First-principles data

Crystal; Case; Functional; Remark; log₁₀ of the reaction probability per gas-surface collision at 300 °C, without blocking by the layer
reaction Rh(C2H4)2(acac)* → Rh(C2H4)(acac)* + C2H4* on Rh(211) precovered with 7.9 O per nm²; 1.78 nm² cell, acac: acetylacetonate; harmonic transition-state theory on RPBE//rev-vdW-DF2; "the surface itself rearranges; any barrier to entering the layer is left out; DFT didn't follow the whole path; may be too fast, as any rise to the separated fragments isn't counted"; -26.5
H loss from adsorbed CH3OH to give CH3O* and H* on Ru(0001) after preadsorption of 1.3 C5H5 per nm²; periodic surface cell of 1.59 square nanometres; harmonic transition-state theory on optB88-vdW//rev-vdW-DF2; "the same calculation in rev-vdW-DF2 missed its lab check on clean surfaces' barriers; any barrier to entering the layer is left out"; -1.4